DFT results

According to HISS, tetragonal Mg4 Sr1 (110) in #87 (20.3-Å-thick slab) (remark: doubtful: it includes the strain energy of another functional's geometry) has an E_surf of 0.67 J/m2. According to r2SCAN, B at the C position (next to 1 Mo and 1 W) in monoclinic C3 La2 Mo1 W1 in #8 (with 6.67% boron) has a DOS near EF (about ±0.4 eV) of 0.474 states/eV per atom. At the HSE06 level, orthorhombic Mn1 P1 Rh1 in #62 shows a theoretical bandgap energy of 0.00 eV. At the PBEsol level, Ti at the Al position in cubic Fe3Al (triiron aluminide) in #225 (1 in every 8 substituted) shows a substitution energy E_sub of -0.04 eV. According to PBEsol, F at the O position (site 3 of 3) in monoclinic I1 Na1 O6 Pb2 in #14 (1 in every 24 substituted) has a total magnetic moment per cell of 1 μB and a max. atomic spin moment ms of 0.172 μB. At the vdW-DF-cx level, SrCaMg in P-1 shows a DOS near EF (about ±0.4 eV) of 1.048 states/eV per atom. According to r²SCAN+rVV10, C at the N position (next to 4 Hf and 2 Zr) in tetragonal Hf2 N4 Ti1 Zr1 in #123 (1 in every 16 substituted) has a substitution energy E_sub of 1.53 eV. According to r²SCAN+SOC, Al at the Ir position in L10 NbIr (1 in every 16 substituted) has a DOS near EF (about ±0.4 eV) of 0.744 states/eV per atom. According to vdW-DF3-opt1, the (010) surface of TaW2Mo in Imm2 (9.0 Å film) (remark: doubtful) has a DOS near EF (about ±0.2 eV) of 0.675 states/eV per atom. Experiment gives Fe5 Sn3 (B8_2, P63/mmc) an ordered moment of 2.1 μB (for Fe, 77 K). According to PBEsol, orthorhombic Fe5 Sn3 in #65 has a DOS near EF (about ±0.4 eV) of 1.055 states/eV per atom, a spin polarization P close to the Fermi level of -45.79 % and a max. atomic spin moment ms of 2.651 μB. At the PBEsol level, orthorhombic Al6 Fe5 Mn1 (010) in #65 (18.2-Å-thick slab) shows a net magnetic moment μ of 0.57 μB/atom. According to r2SCAN, φ-AgIn2 in #140 has a DOS near EF (about ±0.4 eV) of 0.380 states/eV per atom.